NdYBr5 (P21/m) by r²SCAN+rVV10 -> heat of formation -2.1 eV per atom
HfCo6As4 (P-6m2) by r²SCAN -> heat of formation -0.3 eV per atom
C13H14N2O5S (P-1) by r²SCAN+rVV10 -> heat of formation -0.3 eV per atom
CaZr4S8 (C2/m) by r²SCAN -> heat of formation -1.9 eV per atom
IrAu2Sn4 (C2/m) by r²SCAN -> heat of formation -0.2 eV per atom
AuNpO5 (C2/m) by r²SCAN -> heat of formation -1.6 eV per atom
Ta2IrPd6 (C2/m) by r²SCAN -> heat of formation -0.4 eV per atom
YNi12 (I4/mmm) by r²SCAN -> heat of formation -0.1 eV per atom
Ba2RhIn (Amm2) by r²SCAN -> heat of formation -0.4 eV per atom
C15b YMgNi4 by r²SCAN -> heat of formation -0.3 eV per atom
Li3MnNp3Se8 (R-3m) by r²SCAN -> heat of formation -1.5 eV per atom
Pt3IrO8 (P63mc) by r²SCAN -> heat of formation -0.6 eV per atom
Eu2BN2I (R-3m) by r²SCAN -> heat of formation -1.5 eV per atom
TiTaMn (I4mm) by r²SCAN -> heat of formation -0.1 eV per atom
Ba2LaRuO6 (C2/m) by r²SCAN -> heat of formation -2.7 eV per atom
Sc5P3 (P63/mcm) by r²SCAN -> heat of formation -1.3 eV per atom
LaMg11Rh (C2/m) by r²SCAN -> heat of formation -0.2 eV per atom
Rh2Te (Pnma) by r²SCAN -> heat of formation -0.2 eV per atom
TiNiPd3 (C2/m) by r²SCAN -> heat of formation -0.4 eV per atom
Hf2TiPd4As4 (Pm) by r²SCAN -> heat of formation -0.8 eV per atom
Cr2AsSe (P-6m2) by r²SCAN -> heat of formation -0.6 eV per atom
Ag2ReBr6 (R-3) by r²SCAN+rVV10 -> heat of formation -0.4 eV per atom
La2MnRh4Sb3 (P-4m2) by r²SCAN -> heat of formation -0.9 eV per atom
Y2Co3Ge (R-3m) by r²SCAN -> heat of formation -0.3 eV per atom
Ba6Sr2Au (Fm-3m) by r²SCAN -> heat of formation -0.2 eV per atom
Na2InTiS4 (P2/m) by r²SCAN -> heat of formation -1.3 eV per atom
CaLa9Sn2 (P4/mmm) by r²SCAN -> heat of formation -0.3 eV per atom
HfFeP (P-62m) by r²SCAN -> heat of formation -1.0 eV per atom
C9H6O3OsTe (P21/c) by r²SCAN+rVV10 -> heat of formation -0.2 eV per atom
Sc4Ir2CuZn (R-3m) by r²SCAN -> heat of formation -0.8 eV per atom
Ti6CoRh (I4/mmm) by r²SCAN -> heat of formation -0.3 eV per atom
VZn7 (Fm-3m) by r²SCAN -> heat of formation 0.0 eV per atom